DFT results

anatase-phase TiO2(001) slab, bare at the start, after O → 2 Cl replacement at 5.5 O sites per nm², reaction O(surface) + Cl2(g) → 2 Cl(surface) + 1/2 O2(g), lateral cell area of 1.28 nm² / r²SCAN+rVV10 (remark: not checked against measurements; a rebuilt layer, which a real surface needn't reach; the starting surface has a lower form) / mean ΔE_rxn from zero up to this coverage -0.59 eV
RuTi (space group Pm-3m, no. 221), Re in solid solution, Δμ_i ≤ 0 and vacancy E_f ≥ 0 as the only bounds on the rich limits, no limits from other compounds / RPBE on r²SCAN geometries (remark: the same calculation in r2SCAN missed its lab check) / equilibrium activation energy for diffusion by the Ru vacancy mechanism, relative to its most stable site (Ru-rich limit) 6.80 eV / equilibrium activation energy for diffusion by the Ru vacancy mechanism, relative to its most stable site (Ti-rich limit) 5.32 eV
bare (111)-oriented palladium surface, Zn atom (in C2H5Zn; bonded to C, and to 3 Pd of the surface) of the adsorbed product of the step ZnEt2 → ZnEt* + Et*, 0.95 nm⁻² coverage / r²SCAN ΔSCF on r²SCAN+rVV10 geometries (remark: its lab check passed, but had no case like this; its calibration, in a metal, may not carry over; the product may have lower forms) / Zn 2p3/2 binding energy (referenced to the Fermi level, calibrated to one measured line) 1020.72 eV
a free-standing (111) film of 6 cation layers cut from polar orthorhombic (Pca21) Hf0.5Zr0.5O2, polar axis c, Hf and Zr in alternate planes, with 1 × (OH⁻ added on the positive face and H⁺ added on the negative face), doped with 1 Ge for Hf per 45 Å² cell, dopants in the middle layers / r²SCAN+rVV10 (remark: not checked against measurements) / solution energy (rutile GeO2 consumed, monoclinic HfO2 formed) 1.173 eV per Ge